First-principles data

r²SCAN+rVV10 run on Im-3m Mo(110) on I-42d CuAlS2(101) (remark: this method failed a lab check: work of separation) finished: work of separation = 2.13 J/m²